Compound  System  Functional  Remark  Result
the aqueous cleavage of the Si-Ge bond of SiHF2-GeH3 (a cluster model of SiGe) by F⁻  3 further explicit waters, etchant at 1 mol/L, associative path  DLPNO-CCSD(T)/CBS//B3LYP-D4 plus ωB97M-V/SMD solvation  this method missed its lab check  Gibbs energy of the reactant complex relative to the separated reactants (25 °C) 49.3 kJ/mol; Gibbs energy of the first intermediate relative to the separated reactants (adduct, 25 °C) -9.1 kJ/mol; Gibbs energy of the second intermediate relative to the separated reactants (adduct, 25 °C) 26.1 kJ/mol; Gibbs energy of the third transition state relative to the separated reactants (Si-Ge breaks, 25 °C) 35.2 kJ/mol; Gibbs energy of the third intermediate relative to the separated reactants (with the bond broken and a new group on the center, 25 °C) 14.8 kJ/mol; Gibbs energy of the product complex relative to the separated reactants (25 °C) -113.4 kJ/mol
free pair of neutral oxygen and cobalt atoms  lowest electronic state found, spin-unrestricted  scalar-relativistic r²SCAN  -  net number of unpaired spins (0.125 Å apart) 1; net number of unpaired spins (0.15 Å apart) 1; net number of unpaired spins (0.2 Å apart) 1; net number of unpaired spins (0.25 Å apart) 1; net number of unpaired spins (0.3 Å apart) 1; net number of unpaired spins (0.35 Å apart) 1
free pair of neutral neon and gallium atoms  lowest electronic state found  scalar-relativistic r²SCAN  -  energy of the next electron configuration found above the lowest (0.15 Å apart) 0.27 eV; energy of the next electron configuration found above the lowest (0.2 Å apart) 0.61 eV; energy of the next electron configuration found above the lowest (0.25 Å apart) 0.25 eV; energy of the next electron configuration found above the lowest (0.3 Å apart) 0.78 eV; energy of the next electron configuration found above the lowest (0.35 Å apart) 0.86 eV; energy of the next electron configuration found above the lowest (0.45 Å apart) 0.81 eV
gas-phase reaction Ru(PF3)3 → Ru(PF3)2 + PF3  -  PBE0-D3(BJ)  a ground state's spin is unsure  Ru-P distance to the leaving ligand in the reactant 2.191 Å; total Wiberg-Mayer bond order to the leaving ligand 0.85; relaxed force constant of the bond that breaks 193 N/m; Bader charge on the leaving ligand in the reactant -0.04 e; electronic dissociation energy to unrelaxed fragments 194 kJ/mol
interstitial H2O (molecular or as 2 OH) in amorphous InGaZnO₄ quenched at 270 K/ps  at a site beside a void where it rests at charge 0 as two hydroxyls, with O bonded to Ga at 1.99 Å, Zn at 2.02 Å, Zn at 2.03 Å, and O bonded to Ga at 2.03 Å, In at 2.26 Å, In at 2.46 Å  DD-PBE0  a learned potential made the glass; not checked against measurements, and a related check on crystals missed; one site in one model  energy as two hydroxyls less that as the whole molecule -0.82 eV
non-crystalline Ga-Zn oxide of metal composition Ga:Zn = 1:2  O atom (bonded to 4 Zn at 1.93 to 2.22 Å), defect-free, quenched sample 1  r2SCAN  such values missed their lab check; a learned potential made the glass  quadrupole coupling C_Q of ¹⁷O 3.28 MHz; field-gradient asymmetry η 0.43
Pca2₁ ZrO₂ with 6.25% Al on cation sites, compensated by vacancies on 1.56% of O sites  (111) film at 0% biaxial strain, one quasi-random Zr30Al2O63 cell, single domain, axis 1 the long one and 3 along the polarization as counted from fluorite  LDA  not checked against measurements  elastic constant C11 347 GPa; elastic constant C22 389 GPa; elastic constant C33 389 GPa; elastic constant C23 135 GPa; elastic constant C13 117 GPa; elastic constant C12 141 GPa
Ge(111):H (1 H per top Ge)  etch step (*Ge)SiHF2 + HF(g) → *GeH + SiHF3(g) (HF breaking the last Si-Ge back bond), 1.25 nm² cell  r²SCAN+rVV10  -  Si-F distance at the transition state (a bond that the reaction forms) 1.91 Å; Ge-H distance at the transition state (a bond that the reaction forms) 1.83 Å; F-H distance at the transition state (a bond that the reaction breaks) 1.21 Å; Si-Ge distance at the transition state (a bond that the reaction breaks) 2.67 Å; lower bound on the transition state's imaginary frequency 924 cm-1
CH₃CH₂CH₃/Al₃Ta(110) (Al-terminated)  -  detailed balance with unit sticking on rev-vdW-DF2  this method missed its lab check on binding energies  log10 of the desorption rate constant in s⁻¹ (200 °C) 12.3; log10 of the desorption rate constant in s⁻¹ (300 °C) 12.6; log10 of the desorption rate constant in s⁻¹ (400 °C) 12.8
gas-phase reaction BH2(iPr) → BH3 + propene  -  transition-state theory on CCSD(T)//PBE0-D3(BJ)  not checked against measurements; the saddle lies below the separated products  log10 of the high-pressure rate constant in s⁻¹ (200 °C) 3.8; log10 of the high-pressure rate constant in s⁻¹ (300 °C) 5.4; log10 of the high-pressure rate constant in s⁻¹ (400 °C) 6.5
ZnF₂(110) facet  ligand transfer F* + TiCl4 → Cl* + TiFCl3, which hands Cl to a top Zn atom (originally bonded to 5 F), 1.65 nm² cell  HSE06-D3(BJ)//r²SCAN+rVV10  not checked against measurements  adsorption energy before reaction (negative if bound) -1.44 eV; reaction energy (from the separated reactants to the separated products) -0.40 eV; reaction energy (from the separated reactants to the adsorbed products, before desorption) -0.70 eV; desorption energy of the gaseous product 0.30 eV
gaseous ZnMe(CH2Ph)  name: (benzyl)(methyl)zinc  binary-encounter-Bethe (BEB) theory on Hartree-Fock orbitals with an ωB97M-V threshold  not checked against measurements  electron-impact ionization rate coefficient (Maxwellian electrons, kT = 2 eV) 9e-16 m³/s; electron-impact ionization rate coefficient (Maxwellian electrons, kT = 3 eV) 5.8e-15 m³/s; electron-impact ionization rate coefficient (Maxwellian electrons, kT = 5 eV) 3.2e-14 m³/s; electron-impact ionization rate coefficient (Maxwellian electrons, kT = 10 eV) 1.5e-13 m³/s